Computed values

PBEsol predicts that the molybdenum zinc carbide Mo2Zn2C in #194 has a computed Eg of 0.0 eV.
MN15-L gives the ruthenium tantalum oxide RuTaO4 in #13 a magnetic moment of 0.2 μB per atom.
MACE-MPA-0 (machine-learned potential) gives intermetallic Y4FeRuCo2 in #6 (ε_biax = -0.75% in the (010) plane) an atomic volume of 21 Å3/atom.
HSEsol predicts that CoPSe in #14 (P = 6 GPa) has a computed minimum direct band gap of 1.521 eV.